Computed values

With r2SCAN+rVV10, we obtain for an F atom (in F4Mo; bonded to Mo, and to Ta of the surface; one of 4 alike) of reacted MoF6 (split into F4Mo (on Ta) and 2 × F (on Ta)) on bare Ta(110) slab (surface coverage 0.81 nm⁻²) (remark: other products may be lower) a r(F-Mo) of 2.04 Å, a length of the F-Ta bond to the substrate of 2.14 Å and a height z (z = 0 at the top heavy atom of the adsorbate-free surface) of 2.1 Å. With r2SCAN+rVV10, we obtain for an F atom (bonded to Mo; accepting an H bond from O; one of 5 alike) of intact adsorbed MoF6 on (0001) face of wurtzite-structure ZnO after hydroxylation, carrying 5.6 OH bridges per nm² (surface coverage 0.92 nm⁻²) (remark: the slab has an unscreened polarization field; partly dissociated, with a bond stretched by over 18%; a bond of the surface opens) a r(F-Mo) of 1.93 Å, a hydrogen-bond distance to the H of the donor O–H group of 1.69 Å and a height z (z = 0 at the top heavy atom of the adsorbate-free surface) of 2.4 Å.